When bis(ethylcyclopentadienyl)ruthenium adsorbed on a full inhibitor layer of (dimethylamino)trimethylsilane (bound by SiMe3(NMe2) + H* → SiC3H9* + C2H7N; 2.8 per nm²), less one molecule per cell, on amorphous SiO2 with 4.1×10¹⁴ OH/cm² (slab cell with a surface area of 1.45 nm²) is calculated with ωB97M-V//r2SCAN+rVV10 (remark: not checked against measurements; one patch of a glass that a learned potential made; the slab has a lower form), the molecular adsorption energy (negative if bound) is -0.88 eV.